Compound	Space group	Functional	Remark	Result
Al3In2P3Sb2	R3m, no. 160	HSE06 hybrid DFT	doubtful: the gap is so narrow that the bands may be inverted	electron effective mass 0.13 mₑ
NiSe5SF2	P1, no. 1	rev-vdW-DF2	-	ΔHf -0.51 eV atom⁻¹